Task: estimate the LAK on r2SCAN geometries result for heavily doped GaAs (F-43m) with 1.56% substitution of Ga by Cd ([Cd] = 3.4×10²⁰ cm⁻³) (periodically repeated neutral dopants, lattice constants fixed at the undoped r2SCAN values, no SOC) (remark: not checked against measurements).
Answer: Fermi level below the valence band edge 0.132 eV and Fermi level below the conduction band edge 1.492 eV

Task: estimate the HSE06 on r2SCAN geometries result for crystalline germanium (Fd-3m) doped to 1.4×10²¹ cm⁻³ with substitutional boron (3.12 atomic percent) (non-SOC calculation, ordered array of neutral impurities, host at its undoped r2SCAN lattice constants, conduction band edge defined at L) (remark: not checked against measurements).
Answer: Fermi level below the valence band edge (undoped host with as many holes in jellium) 0.492 eV

Task: estimate the LAK on r2SCAN geometries result for Si (Fd-3m) with B on 1.85% of the Si sites (9.2×10²⁰ cm⁻³) (periodic array of neutral dopants, at the undoped r2SCAN lattice, no spin-orbit coupling) (remark: not checked against measurements).
Answer: Fermi level below the valence band edge (undoped host with as many holes in jellium) 0.283 eV

Q: What does DFT-r2SCAN give for In-doped SiGe (F-43m, 6.25% of Ge sites substituted, 1.5×10²¹ cm⁻³) (long-range-ordered alloy, regularly spaced neutral dopants, constrained to the pristine r2SCAN cell, no SO coupling) (remark: not checked against measurements)?
A: The Fermi level below the valence band edge (undoped host with as many holes in jellium) is 0.448 eV.

Task: estimate the TASK on r2SCAN geometries result for 0.463 at.% In-substituted Si (Fd-3m, impurity density 2.3×10²⁰ cm⁻³) (periodically repeated neutral dopants, lattice constants fixed at the undoped r2SCAN values, no SOC) (remark: not checked against measurements).
Answer: Fermi level below the valence band edge 0.114 eV and Fermi level below the conduction band edge 1.066 eV

Q: What does TASK on r2SCAN geometries give for hexagonal GaN (P63mc) with Zn substituting for 6.25% of the Ga atoms (2.7×10²¹ cm⁻³) (periodically repeated neutral dopants, lattice constants fixed at the undoped r2SCAN values, no SOC) (remark: not checked against measurements)?
A: The Fermi level below the valence band edge (undoped host with as many holes in rigid bands) is 0.276 eV and the density of states at the Fermi level (undoped host with as many holes in rigid bands) is 1.5e+22 per eV per cm³.

Q: What does TASK on r2SCAN geometries give for gallium-doped Si3Ge (P-4m2) containing 2.5×10²⁰ cm⁻³ of substitutional Ga_Ge (2.08% of that sublattice) (long-range-ordered alloy, regularly spaced neutral dopants, constrained to the pristine r2SCAN cell, no SO coupling) (remark: not checked against measurements)?
A: The Fermi level below the valence band edge (undoped host with as many holes in rigid bands) is 0.164 eV and the density of states at the Fermi level (undoped host with as many holes in rigid bands) is 2.6e+21 per eV per cm³.

Task: estimate the LAK on r2SCAN geometries result for GaN (P63mc) with Be on 2.78% of the Ga sites (1.2×10²¹ cm⁻³) (periodic array of neutral dopants, at the undoped r2SCAN lattice, no spin-orbit coupling) (remark: not checked against measurements).
Answer: Fermi level below the valence band edge 0.149 eV and Fermi level below the conduction band edge 2.860 eV

Q: What does TASK on r2SCAN geometries give for heavily doped InP (F-43m) with 3.7% substitution of In by Mg ([Mg] = 7.3×10²⁰ cm⁻³) (non-SOC calculation, ordered array of charge-neutral dopants, undoped r2SCAN+rVV10 cell parameters) (remark: not checked against measurements)?
A: The Fermi level below the valence band edge (undoped host with as many holes in rigid bands) is 0.205 eV and the density of states at the Fermi level (undoped host with as many holes in rigid bands) is 5.5e+21 per eV per cm³.

Task: estimate the LAK on r2SCAN geometries result for 0.463 at.% B-substituted Si (Fd-3m, impurity density 2.3×10²⁰ cm⁻³) (periodically repeated neutral dopants, lattice constants fixed at the undoped r2SCAN values, no SOC) (remark: not checked against measurements).
Answer: Fermi level below the valence band edge (undoped host with as many holes in rigid bands) 0.117 eV and density of states at the Fermi level (undoped host with as many holes in rigid bands) 3e+21 per eV per cm³

Task: estimate the TASK on r2SCAN geometries result for heavily doped SiGe (F-43m) with 0.926% substitution of Ge by B ([B] = 2.2×10²⁰ cm⁻³) (long-range-ordered alloy, regularly spaced neutral dopants, constrained to the pristine r2SCAN cell, no SO coupling) (remark: not checked against measurements).
Answer: Fermi level below the valence band edge (undoped host with as many holes in jellium) 0.153 eV

Q: What does TASK on r2SCAN+rVV10 geometries give for 2H-WS2 (P63/mmc) doped on the S site to P/(P + S) = 6.25% (2.3×10²¹ cm⁻³) (bulk layered structure, periodically repeated neutral impurities, r2SCAN+rVV10 lattice of the pure host, spin-orbit coupling not included) (remark: not checked against measurements)?
A: The Fermi level below the valence band edge (undoped host with as many holes in rigid bands) is 0.754 eV and the density of states at the Fermi level (undoped host with as many holes in rigid bands) is 9.5e+21 per eV per cm³.

Task: estimate the LAK on r2SCAN geometries result for heavily doped InAs (F-43m) with 3.12% substitution of In by Mg ([Mg] = 5.6×10²⁰ cm⁻³) (non-SOC calculation, ordered array of charge-neutral dopants, undoped r2SCAN+rVV10 cell parameters) (remark: not checked against measurements).
Answer: Fermi level below the valence band edge (undoped host with as many holes in rigid bands) 0.176 eV and density of states at the Fermi level (undoped host with as many holes in rigid bands) 4.9e+21 per eV per cm³

Task: estimate the DFT-r2SCAN result for Cd-doped InP (F-43m, 6.25% of In sites substituted, 1.2×10²¹ cm⁻³) (non-SOC calculation, ordered array of charge-neutral dopants, undoped r2SCAN+rVV10 cell parameters) (remark: not checked against measurements).
Answer: Fermi level below the valence band edge (undoped host with as many holes in jellium) 0.271 eV

Task: estimate the LAK on r2SCAN+rVV10 geometries result for 2H-WS2 (P63/mmc) doped on the W site to Nb/(Nb + W) = 12.5% (2.3×10²¹ cm⁻³) (bulk layered structure, periodically repeated neutral impurities, r2SCAN+rVV10 lattice of the pure host, spin-orbit coupling not included) (remark: not checked against measurements).
Answer: Fermi level below the valence band edge (undoped host with as many holes in jellium) 0.765 eV

Q: What does TASK on r2SCAN geometries give for a 3C-SiC crystal (F-43m) with 1.8×10²¹ gallium atoms per cubic centimeter incorporated on 3.7% of its silicon sites (periodically repeated neutral dopants, lattice constants fixed at the undoped r2SCAN values, no SOC) (remark: not checked against measurements)?
A: The Fermi level below the valence band edge (undoped host with as many holes in rigid bands) is 0.187 eV and the density of states at the Fermi level (undoped host with as many holes in rigid bands) is 1.3e+22 per eV per cm³.

Q: What does HSE06 on r2SCAN geometries give for a 3C-SiC crystal (F-43m) with 1.8×10²¹ boron atoms per cubic centimeter incorporated on 3.7% of its silicon sites (periodically repeated neutral dopants, lattice constants fixed at the undoped r2SCAN values, no SOC) (remark: not checked against measurements)?
A: The Fermi level below the valence band edge (undoped host with as many holes in rigid bands) is 0.185 eV and the density of states at the Fermi level (undoped host with as many holes in rigid bands) is 1.3e+22 per eV per cm³.

Q: What does DFT-r2SCAN give for 4H-SiC (P63mc) with B on 2.08% of the C sites (1.0×10²¹ cm⁻³) (periodic array of neutral dopants, site beside 4 Si (quasi-cubic), at the undoped r2SCAN lattice, site symmetry 3m, no spin-orbit coupling) (remark: not checked against measurements; another form is close in energy, and other methods may prefer it)?
A: The Fermi level below the valence band edge (undoped host with as many holes in jellium) is 0.162 eV.

Task: estimate the TASK on r2SCAN geometries result for 3C-SiC (F-43m) with Ga on 6.25% of the Si sites (3.0×10²¹ cm⁻³) (periodic array of neutral dopants, at the undoped r2SCAN lattice, no spin-orbit coupling) (remark: not checked against measurements).
Answer: Fermi level below the valence band edge 0.217 eV and Fermi level below the conduction band edge 2.221 eV

Task: estimate the LAK on r2SCAN geometries result for 0.781 at.% Ga-substituted Ge (Fd-3m, impurity density 3.4×10²⁰ cm⁻³) (non-SOC calculation, ordered array of neutral impurities, host at its undoped r2SCAN lattice constants, conduction band edge defined at L) (remark: not checked against measurements).
Answer: Fermi level below the valence band edge (undoped host with as many holes in jellium) 0.208 eV

Task: estimate the r2SCAN on r2SCAN+rVV10 geometries result for 2H-WS2 (P63/mmc) with Nb on 3.12% of the W sites (5.7×10²⁰ cm⁻³) (bulk layered crystal, periodic array of neutral dopants, at the undoped r2SCAN+rVV10 lattice, no spin-orbit coupling) (remark: not checked against measurements).
Answer: Fermi level below the valence band edge 0.328 eV and Fermi level below the conduction band edge 1.443 eV

Q: What does LAK on r2SCAN geometries give for hexagonal GaN (P63mc) in which Cd substitutes for 2.08% of the Ga (dopant concentration 9.2×10²⁰ cm⁻³) (periodically repeated neutral dopants, lattice constants fixed at the undoped r2SCAN values, no SOC) (remark: not checked against measurements)?
A: The Fermi level below the valence band edge is 0.070 eV and the Fermi level below the conduction band edge is 2.683 eV.

Task: estimate the TASK on r2SCAN geometries result for Si3Ge (P-4m2) with Ga on 3.12% of the Ge sites (3.8×10²⁰ cm⁻³) (ordered alloy, periodic array of neutral dopants, at the undoped r2SCAN lattice, no spin-orbit coupling) (remark: not checked against measurements).
Answer: Fermi level below the valence band edge (undoped host with as many holes in rigid bands) 0.209 eV and density of states at the Fermi level (undoped host with as many holes in rigid bands) 3e+21 per eV per cm³

Q: What does DFT-r2SCAN give for Tl-doped SiGe (F-43m, 6.25% of Ge sites substituted, 1.5×10²¹ cm⁻³) (long-range-ordered alloy, regularly spaced neutral dopants, constrained to the pristine r2SCAN cell, no SO coupling) (remark: not checked against measurements)?
A: The Fermi level below the valence band edge (undoped host with as many holes in rigid bands) is 0.451 eV and the density of states at the Fermi level (undoped host with as many holes in rigid bands) is 5.5e+21 per eV per cm³.